Experiment gives Nb0.75Zr0.25 (alloy, Im-3m) a Young's modulus of 84.8 GPa (polycrystal, 300 K, 0.25 mm wire). Calculations on ZrNb3 intermetallic [Fm-3m, #225] with r2SCAN yield a shear modulus of 20 GPa and an E-modulus of 57 GPa.

Calculations on B2NiO7W [P1, #1] with r2SCAN+U yield an E_f of -2.2 eV/atom.

Calculations on La8Mg2P3S6 [P2/m, #10] with r2SCAN+rVV10 yield a crystallographic density Dx of 5.12 g/cm³, an energy relative to competing phases of 24 meV per atom, a crystal binding energy relative to isolated atoms of 5.57 eV/atom and a DOS at EF of 0.43 per eV per atom.

With r2SCAN+rVV10, we obtain for a (001)-oriented PSe4Y surface [P-1, #2] an ionization energy of 6.2 eV.